hybrid DFT (HSE06) run on ordered Mg0.5Zn0.5Se [P-4m2, no. 115], N substitutional on Se, alloy with ordered site occupancies (remark: a lower state may be missing; the host's gap may be too narrow; not checked against measurements) finished: transition level (+/-) above E_v = 0.39 eV, transition level (+/-) below E_c = 2.55 eV
r²SCAN+rVV10 + transition-state theory with a kT/h prefactor run on a regular Si-O bond near the interface of SiO2 on the polar faces of Al0.25Ga0.75N, 1.4 Å into the amorphous SiO2 from interface 2, the N face, (000-1), of Al0.25Ga0.75N against SiO2, total charge 0, reaction: Si-O + H2 → Si-H + H-O (remark: one path at one site in one model; the bonds that change differ from those named; the reactants have a lower arrangement; not checked against measurements) finished: log10(k_forward [s⁻¹]), ZPE included, at 125 °C = -25.5, log10(k_forward [s⁻¹]), ZPE included, at 400 °C = -9.6
transition-state theory on PBEsol with r²SCAN+rVV10's prefactor run on single Au atom adsorbed on Cu(100) at a biaxial strain of −3% (remark: not checked against measurements) finished: hopping rate per path in the easiest direction at 25 °C = 860 s⁻¹, hopping rate per path in the easiest direction at 100 °C = 65000 s⁻¹, hopping rate per path in the easiest direction at 250 °C = 9e+06 s⁻¹, hopping rate per path in the easiest direction at 400 °C = 1.4e+08 s⁻¹
DFT (r2SCAN) run on amorphous indium gallium zinc oxide with an atomic ratio of In:Ga:Zn = 1:3:2, O atom (bonded to 1 In, 1 Ga and 1 Zn; 3.60 Å from the defect) at interstitial H (charge +1; as a hydroxyl; nearest metals Zn at 2.3 Å, In at 2.6 Å, Ga at 2.8 Å, Zn at 2.9 Å and Ga at 2.9 Å) (remark: such values missed their lab check; a learned potential made the glass; includes a lasting rearrangement of the glass) finished: ¹⁷O quadrupole coupling constant (C_Q) = 5.14 MHz, asymmetry parameter of the nuclear quadrupole interaction = 0.46
r²SCAN on HSE06 geometries run on rutile germanium dioxide [P4_2/mnm, no. 136], Pd substitutional on Ge, charge -1, spin 1/2, about C2h symmetry, nucleus: Ge with 6 O at 1.86 to 1.92 Å, 3.43 Å from the atom with the most spin, mean of 2 alike finished: C_Q(⁷³Ge) = 11.2 MHz, spin density integrated over the atom's Voronoi cell = 0.002 electrons
r²SCAN molecular dynamics run on hafnium oxide (HfO2), Hf recoil, monoclinic (baddeleyite), β = 99° with a < b < c, 7-coordinated by O, N = 192, T = 0 K, recoil direction d = [-0.66 0.46 -1], 10° from the direction to a bonded neighbour, 0.4 Å miss distance from the O atom 2.2 Å ahead, one trajectory, recoil energy 61.6 eV finished: time to peak potential energy = 129.7 fs, PKA displacement at the potential energy maximum = 4.40 Å, Hf–Hf distance of closest approach in the simulation cell = 2.09 Å, minimum Hf–O pair separation r_min attained in the simulation box = 1.54 Å, O–O distance of closest approach in the simulation cell = 1.73 Å
DFT (r2SCAN) run on Si/Ce co-substituted Pca2₁ HfO2 (Si on 3.12% of cation sites, Ce on 3.12% of cation sites), cell and ions relaxed to zero stress, single Hf30SiCeO64 SQS cell, single-domain state, 1 along the long axis, 3 along P measured from the fluorite phase (remark: not checked against measurements) finished: elastic tensor component C11 = 317 GPa, elastic tensor component C22 = 390 GPa, elastic tensor component C33 = 396 GPa, elastic tensor component C23 = 132 GPa, elastic tensor component C13 = 94 GPa, elastic tensor component C12 = 118 GPa
DFT (r2SCAN) run on zinc blende ZnS, sulfur divacancy (V_S–V_S), charge 0, atom: S with 4 Zn at 2.27 to 2.37 Å, 3.8 Å from the defect finished: net Bader charge on S in the ground state = -0.93 e, Bader charge difference Δq of S (defective minus pristine crystal) = 0.01 e
DD-PBE0 on r²SCAN+rVV10 geometries run on defective BaZrO3 in the perovskite structure with 1 O vacancy and 1 Zr-site Zn per 8 f.u., lowest in energy of the arrangements tried, relaxed to σ_ij = 0, Cm space group (remark: not checked against measurements; its symmetry isn't settled) finished: calculated E_gap = 4.10 eV
r²SCAN-D4/SMD//B3LYP-D4 run on aqueous-phase scission of the gallium–oxygen bond in GaCl2(H2O)-OGa(OH)2(H2O) (a molecular model for Ga2O3) by HCl, 3 additional explicit water molecules, 1 M preassociated etchant, incoming ligand binds to the metal first (remark: this method missed its lab check; includes the metal's uptake of water; the metal may hold too few waters; forms with a further bridge, which can be much lower, were left out) finished: complexation free energy at 25 °C (reactant complex minus separated reactants) = -37.4 kJ/mol, free energy of the Ga–Cl bond-forming transition state TS1 relative to the isolated reactants at 25 °C = -5.3 kJ/mol, Gibbs free energy change from the separated reactants to the bond-intact intermediate bearing a new non-water ligand on the metal center at 25 °C = -34.5 kJ/mol, Gibbs energy of the Ga–O cleavage transition state (TS2) at 25 °C measured from the reactants at infinite separation = -2.3 kJ/mol, free energy of the product complex with respect to the isolated reactants at 25 °C = -24.0 kJ/mol
hybrid DFT (HSE06) run on monoclinic zirconia, Ti–La complex (Ti_Zr–La_Zr), charge -2, spin 1/2, about C1 symmetry, nucleus: Zr with 7 O at 2.05 to 2.32 Å, 3.55 Å from the atom with the most spin (remark: hardly checked against measurements for such a metal; the isotropic part lacks core polarization) finished: Zr-91 spin-dipolar hyperfine constant A_dip (A∥ = A_iso + 2A_dip) = -0.34 MHz
DD-PBE0 on HSE06 geometries run on diamond cubic Si [Fd-3m], C on Si's site next to Te on Si's site, charge +1, spin 1/2, about C3v symmetry, nucleus: Si with 4 Si at 2.36 Å, 9.24 Å from the atom with the most spin, mean of 3 alike (remark: sensitive to the k-mesh; the isotropic part lacks core polarization) finished: Si-29 contact hyperfine constant = -5.20 MHz, ²⁹Si dipolar hyperfine coupling T (A∥ = a_iso + 2T) = -0.28 MHz
DFT (r2SCAN) run on niobium nitride (NbN) [P-6m2, no. 187], vacancy-mediated migration of Ir, N sublattice, paired with V_N, rich limits at the elemental references or the onset of spontaneous vacancy formation, other compounds not considered (remark: this method missed its lab check; diffusion in real samples may be far faster) finished: diffusion activation energy at the equilibrium vacancy concentration under Nb-rich conditions = 4.39 eV, diffusion activation energy at the equilibrium vacancy concentration under N-rich conditions = 7.05 eV
a mean-field microkinetic model on optB88-vdW//rev-vdW-DF2 (worse than guessing on published processes) run on ZrSi2 by thermal ALD from Zr(N(CH3)2)4 (first pulse) and SiH4 (second pulse) on the Si-terminated ZrSi2(021) surface (axes c < a < b), doses: 10 Pa for 2 s then 100 Pa for 10 s, with 5 s purges (remark: this model missed its lab check; growth from the precursor alone may be false; the model has no sink for the precursor's carbon, so any that stays limits growth; unlimited, CVD-like growth from an endless supply of gas, with solid C favoured; the precursor alone deposits more if its residues can form a compound; not yet steady) finished: net Si deposition per ALD cycle at 300 °C = 6.2 atoms/nm², net Zr deposition per ALD cycle at 300 °C = 3.1 atoms/nm²
harmonic transition-state theory on RPBE//rev-vdW-DF2 run on reaction Hf(N(CH3)2)(NH3)(Cp)* → Hf(NH3)(Cp)* + N(CH3)2* on Hf/N-terminated HfN(100) finished: decadic logarithm of the forward rate coefficient in s⁻¹ at 200 °C = 4.7, decadic logarithm of the forward rate coefficient in s⁻¹ at 300 °C = 6.4, decadic logarithm of the forward rate coefficient in s⁻¹ at 400 °C = 7.6, common logarithm of the rate constant of the back reaction in s⁻¹ per site, at 300 °C and unit coverages = 3.7
r²SCAN on HSE06 geometries run on 4H-silicon carbide, Mg–B complex (Mg_Si–B_Si), 4H polytype, charge -2, spin 1/2, on the quasi-cubic site of Si and the quasi-cubic site of Si, about C1 symmetry, nucleus: Si with 4 C at 1.87 to 1.90 Å, 4.36 Å from the atom with the most spin finished: spin density integrated over the atom's Voronoi cell = 0.013 electrons